Simulation summary

| Formula | Symmetry | Case | Functional | Strain-induced change in total energy [meV atom⁻¹] | ⟨σ_∥⟩ (tension positive) [GPa] |
|---|---|---|---|---|---|
| Cu4ZnHgGe2S2Se6 | Cm, #8 | +1.5% biaxial strain in the (001) plane | GAM | 2.660 | 1.319 |